amorphous SiO2 with 4.1 F per nm², etch step (*O)2SiF2 + NF3(g) → (*O)SiF3 + *ONF2 (NF3 breaking the Si-O back bond), at the Si that starts bonded to F at 1.56, F at 1.58, O at 1.60 and O at 1.61 Å, whose 1.61 Å bond breaks, 1.45 nm² cell | HSE06-D3(BJ)//r2SCAN+rVV10 (remark: its electronic state is in doubt; one edge is a state of the slab's back; one patch of a glass that a learned potential made; one site of one small amorphous model; the surface is metastable, as it has a lower form) | computed band gap of the thin slab at the transition state, including surface states: 1.02 eV